Computed values

CdSnAs2 in I-42d, on the lattice of CdGeAs2 by PBEsol (remark: without LO-TO splitting) → highest optical phonon frequency at Γ 260 cm-1
VSi in Cmmm, no. 65 by AM05 (remark: without LO-TO splitting) → highest optical phonon frequency at Γ 436 cm-1